{"formula": "(101) face of α-cristobalite (SiO2) bearing 4.9 single silanols (≡Si–OH) per square nanometre", "case": "reaction Ga-O-H* + ZrCl4 → Ga-O-ZrCl3* + HCl (next cycle's ligand exchange; following O-H* + GaMe3 → O-GaMe2* + CH4 and then O-GaMe2* + H2O → O-GaMe(OH)* + CH4 and then O-GaMe(OH)* + H2O → O-Ga(OH)2* + CH4; the grafted Ga is bonded to one O and one OH of the surface), in-plane supercell area of 1.63 nm²", "xc": "HSE06-D3(BJ)//r2SCAN+rVV10", "remark": "not checked against measurements; the starting surface has a lower form", "reactant E_ad (negative for exothermic adsorption) [eV]": -1.80, "overall reaction energy ΔE (isolated reactants → isolated products) [eV]": -0.50, "reaction energy from separated reactants to separated products at the most favorable site found [eV]": -0.75, "energy change on going from infinitely separated reactants to surface-bound products, before any desorb [eV]": -0.80, "desorption energy of the gas-phase product [eV]": 0.30}